DFT results

the reaction HI* → H* + I* on Ru(0001) precovered with 0.6 cymene per nm², 1.59 nm² cell, cymene: p-cymene by r²SCAN+rVV10//rev-vdW-DF2 (remark: the same calculation in rev-vdW-DF2 missed its lab check on clean surfaces' barriers; the path may rise further; any barrier to entering the layer is left out; only an estimate, as no saddle converged) → transition-state level on the energy profile, with the gas-phase reactant as zero -0.68 eV